DFT results

At the r²SCAN+rVV10 level, Cu<sub>9</sub>Mg<sub>2</sub>GaSn<sub>4</sub>Te<sub>16</sub> [#81] shows an energy of formation of -0.27 eV/atom.
At the r2SCAN level, LiMgZnBeScSe<sub>5</sub> [#7] shows an energy of formation of -1.34 eV/atom.
At the r2SCAN level, Tl4P2O7 [P-3] (no spin) shows an energy of formation of -1.79 eV/atom.
According to r²SCAN+rVV10, LiAl<sub>3</sub>As<sub>2</sub>S<sub>2</sub> [#26] has an energy of formation of -1.01 eV/atom.
According to r2SCAN, Ga<sub>3</sub>O<sub>3</sub>N [#166] has an energy of formation of -1.61 eV/atom.
According to r2SCAN, Pd<sub>9</sub>Te<sub>8</sub> (palladium telluride) [#225] has an energy of formation of -0.28 eV/atom.
At the r2SCAN level, BaPbO2 [C2/c] shows an energy of formation of -2.04 eV/atom.
At the r²SCAN+rVV10 level, CrB-type YSi shows an energy of formation of -0.93 eV/atom. In the lab, it shows a formation enthalpy of -135 kJ/mol (298 K).
At the r²SCAN+rVV10 level, NaLa2Sb2Se2I [P4/nmm] shows an energy of formation of -1.65 eV/atom.
According to r²SCANh, Mg<sub>6</sub>Zn<sub>8</sub>Ti<sub>9</sub>O<sub>32</sub> (magnesium zinc titanium oxide) [#166] has an energy of formation of -2.83 eV/atom.
According to r2SCAN, Se<sub>8</sub>S [#5] has an energy of formation of 0.01 eV/atom.
At the HSE06 level, LaSeF [P63/mmc] shows an energy of formation of -3.23 eV/atom.
At the r2SCAN level, La3Mg3HfTaO12 [Ia-3] shows an energy of formation of -3.47 eV/atom.
At the PBEsol level, AgAsSe2 [P-1] shows an energy of formation of -0.06 eV/atom. Measurements on AgAsSe2 (phase not stated) find a formation enthalpy of -54.4 kJ/mol (298 K, EMF).
According to r²SCAN+rVV10, Al<sub>3</sub>SbTe<sub>3</sub> [#186] has an energy of formation of -0.40 eV/atom.
At the r2SCAN level, PbHf7O16 [P1] shows an energy of formation of -3.41 eV/atom.
At the r²SCAN+rVV10 level, Sc<sub>2</sub>Hf<sub>5</sub>S<sub>13</sub> (scandium hafnium sulfide) [#146] shows an energy of formation of -1.89 eV/atom.
According to r2SCAN, ScTa<sub>3</sub>N<sub>4</sub> (scandium tantalum nitride) [#164] has an energy of formation of -1.44 eV/atom.
At the r²SCAN+rVV10 level, CaAu<sub>2</sub>O<sub>2</sub> (calcium gold oxide) [#141] shows an energy of formation of -1.18 eV/atom.
According to r2SCAN, SrGe2 [P-3m1] has an energy of formation of -0.57 eV/atom.
At the r2SCAN level, Zr2Se [Pnnm] shows an energy of formation of -1.06 eV/atom.
According to r²SCAN+rVV10, Ti<sub>5</sub>Fe<sub>2</sub>Ru<sub>8</sub>Sn<sub>2</sub>Si<sub>3</sub> [#139] has an energy of formation of -0.73 eV/atom.
According to r2SCAN, Cr<sub>3</sub>C<sub>2</sub> (chromium carbide) [#70] has an energy of formation of 0.06 eV/atom. Experimentally, Cr3C2 (orthorhombic, Pnma) has a formation enthalpy of -87.8 kJ/mol (298 K).
According to r²SCAN+D4, Bi<sub>2</sub>Ge<sub>3</sub>Te<sub>6</sub> [#166] has an energy of formation of -0.12 eV/atom. Experiment gives it a formation enthalpy of -0.22 eV/atom.
According to r²SCAN0, Li11Mg2Ga5Al6O24 [C2/m] has an energy of formation of -2.68 eV/atom.
According to r2SCAN, KCo<sub>20</sub>As<sub>6</sub> (potassium cobalt arsenide) [#164] has an energy of formation of -0.04 eV/atom.
At the r2SCAN level, BaSrCaH<sub>4</sub>Br<sub>2</sub> [#129] shows an energy of formation of -1.26 eV/atom.
At the HSE06 level, LiGaAl<sub>2</sub>O<sub>2</sub>N<sub>2</sub> [#26] shows an energy of formation of -1.89 eV/atom.
According to r²SCAN+rVV10, LiGdHg<sub>2</sub>Cd<sub>12</sub>S<sub>16</sub> [#8] has an energy of formation of -0.83 eV/atom.
At the HSE06 level, K<sub>2</sub>Ta<sub>2</sub>MoTeO<sub>12</sub> [#5] shows an energy of formation of -2.18 eV/atom.
At the r2SCAN level, Li2CaLa2Ta2SiO12 [I41/acd] shows an energy of formation of -3.24 eV/atom.
At the r2SCAN level, intermetallic Th<sub>2</sub>Co<sub>3</sub> [#64] shows an energy of formation of -0.07 eV/atom.